Within PBEsol, InGeP (Cm) is found to have a mean distance from the P site to its first shell of neighbours of 2.768 Å.
Within r2SCAN, Sr2GaSiP (P21/m) is found to have a mean distance from the P site to its first shell of neighbours of 2.286 Å.
C4H3P3 (Pc) was studied in HSE06+D3, where its mean distance from the P site to its first shell of neighbours equals 1.612 Å.